Calculated properties

Compound	System	Theory	Remark	Highest occupied energy level in the top half of the slab with respect to vacuum [eV]	E_CBM − E_vac for the slab's top half [eV]
a rearranged form of bare β-Si3N4(0001), after replacing 2 N by 3 O at 0.7 places per nm²	1.50 nm² cell	r2SCAN+rVV10	-	-6.51	-3.25
OH-covered m-HfO2(001) with 7.6 nm⁻² bridge-bonded OH	periodic surface cell, 1.05 nm² in area	HSE06//r2SCAN+rVV10	-	-7.85	-1.85
reconstructed fluorinated rutile TiO2(110) surface with terminal and bridging F, after adsorption of 5.2 HF/nm²	periodic surface cell, 1.15 nm² in area	r2SCAN+rVV10	a rebuilt layer, which a real surface needn't reach; sensitive to the slab's thickness	-8.93	-5.94
α-quartz SiO2(0001) surface bearing 9.7 geminal silanols per nm², with 0.7 OH per nm² then replaced by F	periodic surface cell, 1.44 nm² in area	r2SCAN+rVV10	-	-8.20	-1.92
restructured clean β-Ga2O3(010) after a surface uptake of 0.7 HBr nm⁻²	periodic surface cell, 1.37 nm² in area	HSE06//r2SCAN+rVV10	-	-7.79	-4.12